Calculated properties

According to r²SCAN+U, Na5LiFe2(CO3)2(PO4)2 (space group Pm) has a ⟨V_Bader⟩(Na) of 8.3 Å^3, a ⟨V_Bader⟩(Li) of 3.6 Å^3, a ⟨V_Bader⟩(Fe) of 10.3 Å^3, a ⟨V_Bader⟩(C) of 3.5 Å^3, a ⟨V_Bader⟩(P) of 2.8 Å^3 and a ⟨V_Bader⟩(O) of 15.8 Å^3.